Simulation summary

r2SCAN+rVV10 run on 2H-MoTe2 in No. 194, Cl_{Te} (remark: this charge state isn't settled) finished: d_min(Cl–Mo), q = 0 = 2.45 Å, off-center displacement of Cl (charge state 0) = 0.27 Å